Computed values

HSE06@PBE gives AlBNP [P3m1, #156] a theoretical direct band gap of 2.168 eV. HSE06@PBE gives a 2D sheet of Sb₂AsClBr₂ [Pmn2₁, #31] (1-layer) (remark: doubtful: the cell's symmetry or starting geometry may have kept it from a lower structure) a theoretical direct band gap of 0.754 eV.